- low-density amorphous InGaZnO$_{4}$ (5.53 g/cm³), Ga atom (bonded to 4 O at 1.79 to 1.89 Å), defect-free quenched configuration #6: LAK on r²SCAN geometries (remark: such values missed their lab check; a learned potential made the glass) quadrupole coupling C_Q of ⁷¹Ga -20.3 MHz